DFT results

Q: What does RPBE on rescaled r2SCAN geometries give for an isolated 1.1 nm thick (100) slab of molybdenum (Im-3m) (7 atomic layers, 300 K, current along [001]) (remark: not checked against measurements; functionals differ widely on its moments)?
A: The conductance per unit width in the ballistic limit (Fermi energy shifted by -0.2 eV) is 10.5 G₀/nm, the conductance per unit width in the ballistic limit (Fermi energy shifted by -0.1 eV) is 13.0 G₀/nm, the conductance per unit width in the ballistic limit (Fermi energy shifted by +0.1 eV) is 14.5 G₀/nm and the conductance per unit width in the ballistic limit (Fermi energy shifted by +0.2 eV) is 14.3 G₀/nm.